Within DFT-HSE06, hexagonal thallium(I) orthoborate (P6<sub>3</sub>/m, No. 176) is found to have a calculated energy band gap of 2.11 eV.

triclinic NiSe<sub>2</sub>I<sub>2</sub>Br<sub>4</sub> (P-1, No. 2) was studied in r2SCAN+rVV10, where its lattice energy U<sub>L</sub> equals 162.7 kJ mol⁻¹.

Within DFT-HSE06, rhombohedral LiYTeSe (R3m, No. 160) is found to have a calculated energy band gap of 1.82 eV.

cubic Ba2AuN (Fd-3m) was studied in r2SCAN+rVV10, where its net spin moment equals 0.00 μB/atom.